DFT results

With r²SCAN, we obtain for the (10-1) surface of Ti5TaC6 in C2/m a surface energy γ of 1.7 J/m².
Calculations on the (10-14) surface of Ti2Mo4CoAl in R-3m with r²SCAN yield a surface energy γ of 2.8 J/m².
With r²SCAN, we obtain for the ordered SrSn<sub>0.5</sub>Ge<sub>0.5</sub>O<sub>3</sub>(103) surface in I4/m a surface energy γ of 1.2 J/m².
Calculations on the (230) surface of Mg2ZnWN4 in Pmn21 with r²SCAN+rVV10 yield a surface energy γ of 1.4 J/m².
With r²SCAN, we obtain for the (010) surface of scandium nickel silicide ScNi<sub>4</sub>Si in Cccm (NSP calculation) a surface energy γ of 2.0 J/m².
Calculations on the W<sub>2</sub>BiSe<sub>4</sub>Br<sub>3</sub>(10-13) surface in P312 with r²SCAN (remark: may be polar) yield a surface energy γ of 0.4 J/m².
With r²SCAN+rVV10, we obtain for the (110) surface of niobium platinum sulfide Nb<sub>2</sub>Pt<sub>3</sub>S<sub>8</sub> in Pbam a surface energy γ of 0.4 J/m².
With GGA-PBEsol, we obtain for the (100) surface of A15 Mo3Al in Pm-3n a surface energy γ of 3.1 J/m².
Calculations on the (111) surface of barium zinc aluminum silicide Ba<sub>4</sub>Zn<sub>3</sub>Al<sub>4</sub>Si<sub>16</sub> in P-43n with r²SCAN yield a surface energy γ of 0.8 J/m².
With r²SCAN+rVV10, we obtain for the ordered ZnSnSb<sub>0.5</sub>P<sub>1.5</sub>(001) surface in C2 a surface energy γ of 0.8 J/m².
With r²SCAN+rVV10, we obtain for the (100) surface of CuHgZnAlTe4 in I-4 a surface energy γ of 0.6 J/m².
With r²SCAN, we obtain for a (310)-oriented surface of ZnIr5Mg2B2 in No. 127 a surface energy γ of 2.2 J/m².
Calculations on the (010) surface of Cs<sub>2</sub>W<sub>2</sub>O<sub>7</sub> (cesium ditungstate) in Cmce with r²SCAN+U+rVV10 yield a surface energy γ of 0.3 J/m².
With r²SCAN, we obtain for the (100) surface of Zr3N4 in Pnma a surface energy γ of 1.8 J/m².
Calculations on the Cu<sub>16</sub>Si<sub>7</sub>As<sub>2</sub>Se<sub>23</sub>(010) surface in P1 with r²SCAN yield a surface energy γ of 0.3 J/m².
Calculations on the (101) surface of Ag15CuCd8Ge8Se32 in P1 with r²SCAN yield a surface energy γ of 0.3 J/m².